crystal	space group	case	functional	remark	result
Si (silicon)	-	Pt_Si–Fᵢ center, charge 0, spin 1/2, about Cs symmetry, nucleus: Si with 4 Si at 2.33 to 2.36 Å, 3.86 Å from the atom with the most spin, mean of 2 alike	PBEsol on HSE06 geometries	not a gapped ground state in this method; sensitive to the k-mesh	net spin on the atom (in its Voronoi cell) 0.018 electrons
4H-silicon carbide	-	Ti_Si–V_Si center, 4H polytype, charge -2, spin 1, on the hexagonal site of Si and the quasi-cubic site of Si, about Cs symmetry, nucleus: Si with 4 C at 1.84 to 1.91 Å, 3.65 Å from the atom with the most spin	r2SCAN on HSE06 geometries	-	net spin on the atom (in its Voronoi cell) 0.000 electrons
beta-Si3N4	P63/m	interstitial Ta, charge +1, spin 1, about S6 symmetry, nucleus: Si with 4 N at 1.71 to 1.77 Å, 2.82 Å from the atom with the most spin, mean of 6 alike	PBEsol on HSE06 geometries	-	net spin on the atom (in its Voronoi cell) 0.019 electrons
α-quartz SiO2	P3221	interstitial H next to interstitial O, charge 0, spin 1/2, about C1 symmetry, nucleus: Si with 4 O at 1.59 to 1.63 Å, 3.14 Å from the atom with the most spin	r2SCAN on HSE06 geometries	-	net spin on the atom (in its Voronoi cell) 0.001 electrons
monoclinic HfO2	P21/c	vacancy of Hf, charge -1, spin 1/2, about C1 symmetry, nucleus: Hf with 7 O at 1.91 to 2.73 Å, 2.73 Å from the atom with the most spin	PBEsol on HSE06 geometries	the state is in doubt	net spin on the atom (in its Voronoi cell) -0.004 electrons
ordered Hf₀.₅Zr₀.₅O₂	Pc	La_Hf defect, polar orthorhombic phase, Hf and Zr in alternate (001) planes, charge +2, spin 3/2, about C1 symmetry, nucleus: Hf with 7 O at 2.01 to 2.20 Å, 2.19 Å from the atom with the most spin	HSE	a lower, rearranged state exists; the defect's images may have set the spin's place	net spin on the atom (in its Voronoi cell) -0.024 electrons; net s spin on the atom (in its PAW sphere) -0.001 electrons; net p spin on the atom (in its PAW sphere) -0.001 electrons; net d spin on the atom (in its PAW sphere) -0.023 electrons